half-Heusler NbIrGe; PBEsol; bulk elastic modulus 208 GPa
YAuO₂ (R-3m, #166); r2SCAN; atomic volume 16.5 Å³/atom
K3NaN4Cl2 (Cm); r2SCAN; density of states within about 0.4 eV of the Fermi energy 0.468 states/eV per atom; highest Γ-point phonon frequency of the simulation cell 1929 cm⁻¹; mixing energy relative to K₂N₂Cl and Na₂N₂Cl in the C2/m structure 13.80 meV atom⁻¹
Ag3Pt4Zn (I4/mmm), on the lattice of Mg3Pt4Zn; PBEsol (remark: without LO-TO splitting); highest phonon wavenumber at q = 0 (without LO–TO splitting) 226 cm⁻¹